Simulation summary

compound	symmetry	case	method	remark	calculated largest spacing between adjacent energy levels near the Fermi level [eV]	calculated electronic gap between occupied and empty levels [eV]
La$_{2}$FeAlO$_{6}$	I4/m, tetragonal	Va$_{\mathrm{Fe}}^{0}$, 40-atom supercell	WC	not the ground state	0.775	0.000